{"compound": "formation of SiH2CH3 and HBr from SiH3CH3 and a free Br atom via gas-phase abstraction", "method": "collision-limit rate theory on r2SCAN-D4//ωB97X-D3(BJ)", "remark": "no saddle was found, and the real rate may be far lower", "upper bound on log10(k_∞/cm³ molecule⁻¹ s⁻¹) at 100 °C": -9.4, "upper bound on log10(k_∞/cm³ molecule⁻¹ s⁻¹) at 200 °C": -9.4, "upper bound on log10(k_∞/cm³ molecule⁻¹ s⁻¹) at 300 °C": -9.3, "upper bound on log10(k_∞/cm³ molecule⁻¹ s⁻¹) at 400 °C": -9.3}
{"compound": "exchange reaction NbF5(g) + AlI3(g) → NbF4I(g) + AlFI2(g)", "method": "collision-limit rate theory on CCSD(T)//ωB97X-D3(BJ)", "remark": "not checked against measurements; no saddle was found, and the real rate may be far lower", "upper bound on log10(k_∞/cm³ molecule⁻¹ s⁻¹) at 100 °C": -9.8, "upper bound on log10(k_∞/cm³ molecule⁻¹ s⁻¹) at 200 °C": -9.7, "upper bound on log10(k_∞/cm³ molecule⁻¹ s⁻¹) at 300 °C": -9.7, "upper bound on log10(k_∞/cm³ molecule⁻¹ s⁻¹) at 400 °C": -9.6}
{"compound": "protonolysis reaction InF3(g) + N2H4(g) → In(NH2NH)F2(g) + HF(g)", "method": "collision-limit rate theory on r2SCAN-D4//ωB97X-D3(BJ)", "remark": "the same calculation in ωB97M-V missed its lab check on rates; no saddle was found, and the real rate may be far lower; the pair may be trapped as a complex", "upper bound on log10(k_∞/cm³ molecule⁻¹ s⁻¹) at 100 °C": -14.0, "upper bound on log10(k_∞/cm³ molecule⁻¹ s⁻¹) at 200 °C": -13.0, "upper bound on log10(k_∞/cm³ molecule⁻¹ s⁻¹) at 300 °C": -12.3, "upper bound on log10(k_∞/cm³ molecule⁻¹ s⁻¹) at 400 °C": -11.8}
{"compound": "protonolysis reaction MoOCl3(g) + CH3OH(g) → MoO(CH3O)Cl2(g) + HCl(g)", "method": "collision-limit rate theory on CCSD(T)//ωB97X-D3(BJ)", "remark": "the same calculation in ωB97M-V missed its lab check on rates; no saddle was found, and the real rate may be far lower", "upper bound on log10(k_∞/cm³ molecule⁻¹ s⁻¹) at 100 °C": -10.3, "upper bound on log10(k_∞/cm³ molecule⁻¹ s⁻¹) at 200 °C": -10.3, "upper bound on log10(k_∞/cm³ molecule⁻¹ s⁻¹) at 300 °C": -10.3, "upper bound on log10(k_∞/cm³ molecule⁻¹ s⁻¹) at 400 °C": -10.3}
{"compound": "the gas-phase ligand exchange MoBr4 + Al(CH3)2Cl → MoBr3Cl + Al(CH3)2Br", "method": "collision-limit rate theory on PBE0-D3(BJ)//ωB97X-D3(BJ)", "remark": "not checked against measurements; no saddle was found, and the real rate may be far lower", "upper bound on log10(k_∞/cm³ molecule⁻¹ s⁻¹) at 100 °C": -10.1, "upper bound on log10(k_∞/cm³ molecule⁻¹ s⁻¹) at 200 °C": -9.9, "upper bound on log10(k_∞/cm³ molecule⁻¹ s⁻¹) at 300 °C": -9.8, "upper bound on log10(k_∞/cm³ molecule⁻¹ s⁻¹) at 400 °C": -9.7}
{"compound": "the gas-phase protolysis IrCl(CO)3 + N2H4 → Ir(NH2NH)(CO)3 + HCl", "method": "collision-limit rate theory on CCSD(T)//ωB97X-D3(BJ)", "remark": "the same calculation in ωB97M-V missed its lab check on rates; no saddle was found, and the real rate may be far lower", "upper bound on log10(k_∞/cm³ molecule⁻¹ s⁻¹) at 100 °C": -20.8, "upper bound on log10(k_∞/cm³ molecule⁻¹ s⁻¹) at 200 °C": -18.4, "upper bound on log10(k_∞/cm³ molecule⁻¹ s⁻¹) at 300 °C": -16.9, "upper bound on log10(k_∞/cm³ molecule⁻¹ s⁻¹) at 400 °C": -15.8}
{"compound": "exchange reaction TaF5(g) + Al(C2H5)3(g) → Ta(C2H5)F4(g) + Al(C2H5)2F(g)", "method": "collision theory for hard spheres 5 Å across", "remark": "not checked against measurements; no saddle was found, and the real rate may be far lower", "upper bound on log10(k_∞/cm³ molecule⁻¹ s⁻¹) at 100 °C": -9.6, "upper bound on log10(k_∞/cm³ molecule⁻¹ s⁻¹) at 200 °C": -9.6, "upper bound on log10(k_∞/cm³ molecule⁻¹ s⁻¹) at 300 °C": -9.5, "upper bound on log10(k_∞/cm³ molecule⁻¹ s⁻¹) at 400 °C": -9.5}
{"compound": "the gas-phase abstraction BCl3 + H → BCl2 + HCl", "method": "collision-limit rate theory on r2SCAN-D4//ωB97X-D3(BJ)", "remark": "no saddle was found, and the real rate may be far lower", "upper bound on log10(k_∞/cm³ molecule⁻¹ s⁻¹) at 100 °C": -14.4, "upper bound on log10(k_∞/cm³ molecule⁻¹ s⁻¹) at 200 °C": -12.7, "upper bound on log10(k_∞/cm³ molecule⁻¹ s⁻¹) at 300 °C": -11.7, "upper bound on log10(k_∞/cm³ molecule⁻¹ s⁻¹) at 400 °C": -10.9}